Si(110)/SiO$_{2}$ interface, Si dangling bond (backed by three Si, a centre of the Pb family) with added H near the interface, in the silicon, 0.8 Å away from interface 2 by HISS (remark: one site in one model; shallow levels aren't counted; a lower structure may be missing) -> stable charge across the gap of Si 0.00 e
Si(001)/Si$_{4}$O$_{5}$N$_{2}$ interface, Si dangling bond (backed by three Si, a model of the Pb1 centre) with added OH near the interface, in the silicon, 1.1 Å away from interface 2 by HISS (remark: one site in one model; shallow levels aren't counted; a lower structure may be missing) -> stable charge across the gap of Si 0.00 e
Si dangling bond (backed by two Si and one O) with P in place of the Si near the interface of HfO2/SiO2 on Si(001), 0.6 Å below the upper SiO$_{2}$/Si(001) interface (interface 1), in the Si by TASK (remark: one site in one model; shallow levels aren't counted) -> stable charge across the gap of Si 0.00 e
vacant O site near the junction of HfO$_{2}$ with the (001) surface of Si, 0.3 Å into the amorphous HfO2 from interface 1, the upper (001) face of Si against HfO2 by TASK (remark: one site in one model; shallow levels aren't counted; the defect moves or rebonds away from this site; a nearby site is lower) -> stable charge across the gap of Si 0.00 e
an N vacancy near the interface of Si3N4 on Si(111), 2.9 Å into the amorphous Si3N4 from interface 2, at a site bonded to 3 Si by TASK (remark: one site in one model; shallow levels aren't counted; includes a wider rearrangement of the stack) -> stable charge across the gap of Si -1 e
complex of hydrogen with a Si dangling bond (back-bonded to 2 Si + 1 O) in the near-interface region of Al$_{2}$O$_{3}$ on Si(001), interface 2 (lower Si(001) face in contact with Al$_{2}$O$_{3}$), 0.6 Å into the Si by HISS (remark: one site in one model; shallow levels aren't counted; a lower structure may be missing) -> stable charge across the gap of Si 0.00 e